{"compound": "TaZn2Y2N5", "space_group": "P1, #1", "method": "DFT (r2SCAN)", "density [g/cm³]": 6.96, "energy above competing phases [meV/atom]": 37, "cohesive energy [eV/atom]": 5.47}
{"compound": "NiCoFe2", "space_group": "Fm-3m, #225", "method": "DFT (r2SCAN)", "density [g/cm³]": 8.29, "energy above competing phases [meV/atom]": 90, "cohesive energy [eV/atom]": 4.75, "states at Fermi level [per eV per atom]": 1.29}
{"compound": "WIn2CuO4", "space_group": "R3, #146", "method": "DFT (r2SCAN)", "density [g/cm³]": 7.85, "energy above competing phases [meV/atom]": 104, "cohesive energy [eV/atom]": 4.98, "states at Fermi level [per eV per atom]": 0.20}
{"compound": "SnInFe6", "space_group": "P-6m2, #187", "method": "DFT (r2SCAN)", "density [g/cm³]": 8.37, "energy above competing phases [meV/atom]": 74, "cohesive energy [eV/atom]": 4.13, "states at Fermi level [per eV per atom]": 0.42}
{"compound": "Nb2MgSi", "space_group": "Fmm2, #42", "method": "DFT (r2SCAN)", "density [g/cm³]": 5.53, "energy above competing phases [meV/atom]": 62, "cohesive energy [eV/atom]": 5.24, "states at Fermi level [per eV per atom]": 0.58}
{"compound": "V3CrO6", "space_group": "Ia-3, #206", "method": "r2SCAN+U", "density [g/cm³]": 4.85, "energy above competing phases [meV/atom]": -2}
{"compound": "HfO7N2", "space_group": "P2_1/m, #11", "method": "r2SCAN+rVV10", "density [g/cm³]": 4.10, "energy above competing phases [meV/atom]": 23, "cohesive energy [eV/atom]": 4.93}
{"compound": "Ti3Cr3GaGe2", "space_group": "P-62m", "method": "DFT (r2SCAN)", "density [g/cm³]": 6.35, "cohesive energy [eV/atom]": 4.27, "states at Fermi level [per eV per atom]": 0.502}
{"compound": "GeIr2O5", "space_group": "P-1", "method": "DFT (r2SCAN)", "density [g/cm³]": 9.73, "energy above competing phases [meV/atom]": 302, "cohesive energy [eV/atom]": 4.95}
{"compound": "PtCuSe2", "space_group": "P2/m, #10", "method": "r2SCAN+rVV10", "density [g/cm³]": 9.32, "energy above competing phases [meV/atom]": 46, "cohesive energy [eV/atom]": 4.21, "states at Fermi level [per eV per atom]": 0.19}
{"compound": "NiGe4", "space_group": "P-3m1, #164", "method": "DFT (r2SCAN)", "density [g/cm³]": 6.26, "energy above competing phases [meV/atom]": 52, "cohesive energy [eV/atom]": 4.09, "states at Fermi level [per eV per atom]": 0.21}
{"compound": "ZrHfO2", "space_group": "P-6, #174", "method": "DFT (r2SCAN)", "density [g/cm³]": 9.90, "energy above competing phases [meV/atom]": 39, "cohesive energy [eV/atom]": 7.28, "states at Fermi level [per eV per atom]": 0.02}
{"compound": "Zn2NaRbSe3", "space_group": "P2_12_12_1, #19", "system": "no spin", "method": "DFT (r2SCAN)", "density [g/cm³]": 4.29, "cohesive energy [eV/atom]": 2.82}
{"compound": "Pd3CoCa5LiN2", "space_group": "Pmm2, #25", "method": "DFT (r2SCAN)", "density [g/cm³]": 4.58, "energy above competing phases [meV/atom]": 54, "cohesive energy [eV/atom]": 3.89, "states at Fermi level [per eV per atom]": 0.19}
{"compound": "Ti5Ge", "space_group": "Cmcm, #63", "method": "DFT (r2SCAN)", "density [g/cm³]": 5.11, "energy above competing phases [meV/atom]": 71, "cohesive energy [eV/atom]": 4.81, "states at Fermi level [per eV per atom]": 0.83}
{"compound": "Ni6Co2YLaB2", "space_group": "P6/mmm, #191", "method": "DFT (PBEsol)", "density [g/cm³]": 8.13, "states at Fermi level [per eV per atom]": 0.80}
{"compound": "In7GaP8", "space_group": "F-43m", "method": "r2SCAN+rVV10", "density [g/cm³]": 4.70, "energy above competing phases [meV/atom]": 14, "cohesive energy [eV/atom]": 3.48}
{"compound": "GaWSi", "space_group": "P6_222, #180", "method": "DFT (r2SCAN)", "density [g/cm³]": 10.93, "energy above competing phases [meV/atom]": 79, "cohesive energy [eV/atom]": 5.27, "states at Fermi level [per eV per atom]": 0.33}
{"compound": "V2Ba2Se5", "space_group": "P-1, #2", "method": "DFT (r2SCAN)", "density [g/cm³]": 5.13, "energy above competing phases [meV/atom]": 56, "cohesive energy [eV/atom]": 4.46, "states at Fermi level [per eV per atom]": 0.26}
{"compound": "CoAu2Te5", "space_group": "P-3m1", "method": "r2SCAN+rVV10", "density [g/cm³]": 9.22, "energy above competing phases [meV/atom]": 78, "cohesive energy [eV/atom]": 3.18, "states at Fermi level [per eV per atom]": 0.45}
{"compound": "NiPd3Cu2", "space_group": "P-3m1", "method": "DFT (PBEsol)", "density [g/cm³]": 10.76, "energy above competing phases [meV/atom]": 55, "states at Fermi level [per eV per atom]": 1.04}
{"compound": "TaCo3B2", "space_group": "R-3m", "method": "DFT (r2SCAN)", "density [g/cm³]": 11.02, "energy above competing phases [meV/atom]": 15, "cohesive energy [eV/atom]": 6.16, "states at Fermi level [per eV per atom]": 0.30}
{"compound": "Sc5AsP3", "space_group": "Cm, #8", "method": "hybrid DFT (HSE06)", "density [g/cm³]": 3.52, "energy above competing phases [meV/atom]": 49}
{"compound": "Cu9Ge", "space_group": "P2/c, #13", "system": "no spin", "method": "DFT (r2SCAN)", "density [g/cm³]": 9.09, "cohesive energy [eV/atom]": 3.89, "states at Fermi level [per eV per atom]": 0.281}